Calculated properties

vdW-DF3-opt1 gives tetragonal BiSr8Sb5 in #82 an electronic density of states near the Fermi level (within about 0.4 eV) of 0.771 states/eV per atom.